With r2SCAN, we obtain for an O atom (bonded to 1 In, 1 Ga and 2 Zn; 3.83 Å from the defect) at interstitial H (charge -1; as H on metal; nearest metals Zn at 1.7 Å, Zn at 1.9 Å, In at 2.2 Å, Zn at 2.7 Å and Ga at 3.5 Å) in amorphous In-Ga-Zn-O (In:Ga:Zn = 1:1:2) (remark: such values missed their lab check; a learned potential made the glass; usually not the lowest form at this charge) a ¹⁷O quadrupole coupling constant (C_Q) of 2.98 MHz and an EFG asymmetry parameter η of 0.60.
Calculations on an O atom (bonded to 1 In and 3 Zn; 3.84 Å from the defect) at interstitial H (charge +1; as a hydroxyl; nearest metals In at 2.5 Å, In at 2.7 Å, In at 2.7 Å, Zn at 2.8 Å and Zn at 3.0 Å) in amorphous In-Ga-Zn-O (In:Ga:Zn = 5:1:6) with r2SCAN (remark: such values missed their lab check; a learned potential made the glass) yield a ¹⁷O quadrupole coupling constant (C_Q) of -3.20 MHz and an EFG asymmetry parameter η of 0.88.
Calculations on an O atom (of a hydroxyl; neighbours Ga at 1.88 Å (which has 5 O), In at 2.21 Å (6 O); H at 0.971 Å; 0.97 Å from the defect) at interstitial H (charge +1; as a hydroxyl; nearest metals Ga at 2.4 Å, In at 2.4 Å, Zn at 2.5 Å, Ga at 2.6 Å and Ga at 2.9 Å) in amorphous In-Ga-Zn-O (In:Ga:Zn = 2:3:1) with LAK on r2SCAN geometries (remark: such values missed their lab check; a learned potential made the glass; the sign means little, as η is near 1) yield a ¹⁷O quadrupole coupling constant (C_Q) of 6.90 MHz and an EFG asymmetry parameter η of 0.97.
With LAK on r2SCAN geometries, we obtain for an O atom (bonded to 2 In and 1 Ga; 2.78 Å from the defect) at an O vacancy (charge +2; the missing O was bonded to 2 In and 2 Ga; nearest metals In at 2.3 Å, Ga at 2.5 Å, In at 2.6 Å, Ga at 3.0 Å and Ga at 3.3 Å) in low-density amorphous InGaZnO₄ (5.53 g/cm³) (remark: such values missed their lab check; a learned potential made the glass) a ¹⁷O quadrupole coupling constant (C_Q) of 5.17 MHz.
Calculations on an O atom (bonded to 4 In; to 3 In without the defect; 2.99 Å from the defect) at interstitial H (charge -1; as a hydroxyl; nearest metals In at 2.6 Å, In at 2.7 Å, In at 2.7 Å, In at 3.2 Å and In at 3.2 Å) in a-In₂O₃ with HSE06 on r2SCAN geometries (remark: such values missed their lab check; a learned potential made the glass; it may ionize in a larger cell; metals trap two of the electrons, and in HSE06 such forms are almost never as stable as charge +1; includes a lasting rearrangement of the glass) yield a ¹⁷O quadrupole coupling constant (C_Q) of -2.47 MHz.
Calculations on an O atom (bonded to 2 In and 2 Zn at 1.91 to 2.36 Å) in amorphous In-Ga-Zn-O (In:Ga:Zn = 2:1:3) (quenched sample no. 1, free of defects) with r2SCAN (remark: such values missed their lab check; a learned potential made the glass; the sign means little, as η is near 1) yield a ¹⁷O quadrupole coupling constant (C_Q) of -1.95 MHz and an EFG asymmetry parameter η of 0.90.
Calculations on an O atom (of a hydroxyl; neighbours Ga at 1.85 Å (which has 4 O), Ga at 2.16 Å (5 O); H at 0.985 Å; 0.99 Å from the defect) at an O vacancy holding two H (charge +2; as one H on metal and a hydroxyl; the missing O was bonded to 3 Ga; nearest metals Ga at 1.8 Å, Ga at 1.8 Å, Ga at 2.6 Å, Ga at 3.1 Å and Ga at 3.5 Å) in a-Ga₂O₃ with r2SCAN (remark: such values missed their lab check; a learned potential made the glass) yield a ¹⁷O quadrupole coupling constant (C_Q) of 7.91 MHz and an EFG asymmetry parameter η of 0.30.
With r2SCAN with semicore states, we obtain for an O atom (bonded to 1 In and 3 Zn at 1.97 to 2.21 Å) in amorphous In-Zn oxide (In:Zn = 1:3) (defect-free, quenched sample 1) (remark: such values missed their lab check; a learned potential made the glass) a ¹⁷O quadrupole coupling constant (C_Q) of 3.15 MHz.
With LAK on r2SCAN geometries, we obtain for an O atom (bonded to 2 In and 1 Zn; 3.51 Å from the defect) at an O vacancy (charge 0; the missing O was bonded to 1 In, 1 Ga and 1 Zn; nearest metals In at 1.1 Å, Zn at 1.8 Å, Ga at 2.9 Å, Zn at 3.1 Å and Zn at 3.3 Å) in amorphous In-Ga-Zn-O (In:Ga:Zn = 1:1:4) (remark: such values missed their lab check; a learned potential made the glass) a ¹⁷O quadrupole coupling constant (C_Q) of 5.15 MHz.
Calculations on an O atom (bonded to 2 In and 2 Zn; 2.77 Å from the defect) at an O vacancy holding two H (charge 0; as two H on metals; the missing O was bonded to 4 In; nearest metals In at 1.9 Å, In at 2.2 Å, In at 2.4 Å, In at 2.4 Å and Ga at 3.4 Å) in amorphous In-Ga-Zn-O (In:Ga:Zn = 3:1:2) with r2SCAN (remark: such values missed their lab check; a learned potential made the glass) yield a ¹⁷O quadrupole coupling constant (C_Q) of -1.81 MHz and an EFG asymmetry parameter η of 0.82.
Calculations on an O atom (bonded to 1 In and 3 Zn; 2.58 Å from the defect) at an O vacancy holding two H (charge 0; as two H on metals; the missing O was bonded to 4 In; nearest metals In at 2.1 Å, In at 2.2 Å, In at 2.2 Å, In at 2.3 Å and Zn at 3.5 Å) in indium zinc oxide (amorphous, 1 In per 1 Zn) with LAK on r2SCAN geometries (remark: such values missed their lab check; a learned potential made the glass) yield a ¹⁷O quadrupole coupling constant (C_Q) of 1.09 MHz.
Calculations on an O atom (bonded to 2 In and 2 Zn at 1.91 to 2.34 Å) in amorphous In-Ga-Zn-O (In:Ga:Zn = 5:1:3) (quenched sample no. 4, free of defects) with r2SCAN (remark: such values missed their lab check; a learned potential made the glass) yield a ¹⁷O quadrupole coupling constant (C_Q) of 3.99 MHz and an EFG asymmetry parameter η of 0.47.
Calculations on an O atom (bonded to 1 Ga and 2 Zn; 3.39 Å from the defect) at interstitial H (charge -1; as H on metal; nearest metals Ga at 1.6 Å, Zn at 2.0 Å, Zn at 2.8 Å, Zn at 2.9 Å and Zn at 3.1 Å) in gallium zinc oxide (amorphous, 1 Ga per 5 Zn) with r2SCAN (remark: such values missed their lab check; a learned potential made the glass; usually not the lowest form at this charge; includes a lasting rearrangement of the glass) yield a ¹⁷O quadrupole coupling constant (C_Q) of 4.94 MHz and an EFG asymmetry parameter η of 0.36.
With HSE06 on r2SCAN geometries, we obtain for an O atom (bonded to 4 Zn; 2.86 Å from the defect) at an O vacancy holding two H (charge 0; as two H on metals; the missing O was bonded to 1 Ga and 3 Zn; nearest metals Zn at 1.6 Å, Ga at 1.9 Å, Zn at 1.9 Å, Zn at 3.0 Å and Zn at 3.2 Å) in gallium zinc oxide (amorphous, 1 Ga per 2 Zn) (remark: such values missed their lab check; a learned potential made the glass) a ¹⁷O quadrupole coupling constant (C_Q) of 1.74 MHz.
Calculations on an O atom (bonded to 2 In and 1 Zn; 2.76 Å from the defect) at an O vacancy holding two H (charge +2; as one H on metal and a hydroxyl; the missing O was bonded to 4 In; nearest metals In at 2.1 Å, In at 2.3 Å, In at 2.6 Å, In at 2.6 Å and In at 3.3 Å) in amorphous In-Ga-Zn-O (In:Ga:Zn = 4:2:3) with HSE06 on r2SCAN geometries (remark: such values missed their lab check; a learned potential made the glass) yield a ¹⁷O quadrupole coupling constant (C_Q) of 5.36 MHz.
Calculations on an O atom (bonded to 2 In and 1 Ga at 1.82 to 2.14 Å) in amorphous In-Ga-Zn-O (In:Ga:Zn = 3:2:1) (quenched sample no. 1, free of defects) with r2SCAN (remark: such values missed their lab check; a learned potential made the glass) yield a ¹⁷O quadrupole coupling constant (C_Q) of 5.09 MHz and an EFG asymmetry parameter η of 0.27.
Calculations on an O atom (bonded to 2 In and 2 Zn at 2.04 to 2.13 Å) (the higher in coupling of 2 such) in amorphous In-Zn oxide (In:Zn = 1:2) (defect-free, quenched sample 2) with LAK on r2SCAN geometries (remark: such values missed their lab check; a learned potential made the glass) yield a ¹⁷O quadrupole coupling constant (C_Q) of 2.70 MHz.
With HSE06 on r2SCAN geometries, we obtain for an O atom (bonded to 3 In; 2.78 Å from the defect) at an O vacancy holding one H (charge +1; as H on metal; the missing O was bonded to 3 In; nearest metals In at 2.1 Å, In at 2.2 Å, In at 2.3 Å, In at 3.5 Å and In at 3.8 Å) in amorphous In-Ga-Zn-O (In:Ga:Zn = 10:1:1) (remark: such values missed their lab check; a learned potential made the glass) a ¹⁷O quadrupole coupling constant (C_Q) of 5.55 MHz.
Calculations on an O atom (bonded to 2 In and 1 Ga; 3.08 Å from the defect) at an O vacancy (charge +2; the missing O was bonded to 1 In and 2 Ga; nearest metals In at 1.8 Å, Ga at 1.9 Å, Ga at 2.2 Å, Ga at 3.5 Å and Zn at 3.7 Å) in amorphous In-Ga-Zn oxide (In:Ga:Zn = 1:2:1) with r2SCAN (remark: such values missed their lab check; a learned potential made the glass; includes a lasting rearrangement of the glass) yield a ¹⁷O quadrupole coupling constant (C_Q) of 3.50 MHz and an EFG asymmetry parameter η of 0.71.
Calculations on an O atom (bonded to 2 In and 1 Ga at 1.87 to 2.21 Å) in amorphous In-Ga oxide (In:Ga = 1:1) (defect-free, quenched sample 1) with r2SCAN with semicore states (remark: such values missed their lab check; a learned potential made the glass) yield a ¹⁷O quadrupole coupling constant (C_Q) of 3.82 MHz.
Calculations on an O atom (bonded to 3 In and 1 Zn at 1.95 to 2.43 Å) in amorphous In-Zn oxide (In:Zn = 5:1) (defect-free, quenched sample 1) with r2SCAN with semicore states (remark: such values missed their lab check; a learned potential made the glass) yield a ¹⁷O quadrupole coupling constant (C_Q) of 3.77 MHz.
Calculations on an O atom (bonded to 2 Ga and 1 Zn; 2.45 Å from the defect) at an O vacancy holding two H (charge 0; as two H on metals; the missing O was bonded to 3 Ga; nearest metals Ga at 1.6 Å, Ga at 2.2 Å, Ga at 3.1 Å, Zn at 3.2 Å and Ga at 3.3 Å) in amorphous Ga-Zn oxide (Ga:Zn = 2:1) with r2SCAN (remark: such values missed their lab check; a learned potential made the glass) yield a ¹⁷O quadrupole coupling constant (C_Q) of 4.93 MHz and an EFG asymmetry parameter η of 0.83.
With r2SCAN, we obtain for an O atom (bonded to 3 Ga; 2.90 Å from the defect) at an O vacancy holding one H (charge +1; as H on metal; the missing O was bonded to 3 Ga; nearest metals Ga at 1.8 Å, Ga at 2.0 Å, Ga at 2.1 Å, Ga at 2.8 Å and Ga at 3.4 Å) in amorphous In-Ga-Zn oxide (In:Ga:Zn = 1:4:1) (remark: such values missed their lab check; a learned potential made the glass) a ¹⁷O quadrupole coupling constant (C_Q) of 6.12 MHz and an EFG asymmetry parameter η of 0.21.
With HSE06 on r2SCAN geometries, we obtain for an O atom (bonded to 2 Ga and 1 Zn; 2.69 Å from the defect) at an O vacancy holding one H (charge +1; as H on metal; the missing O was bonded to 1 In, 1 Ga and 1 Zn; nearest metals Zn at 1.8 Å, In at 2.2 Å, Ga at 2.7 Å, Zn at 3.3 Å and Zn at 3.7 Å) in amorphous In-Ga-Zn-O (In:Ga:Zn = 1:3:2) (remark: such values missed their lab check; a learned potential made the glass) a ¹⁷O quadrupole coupling constant (C_Q) of 6.07 MHz.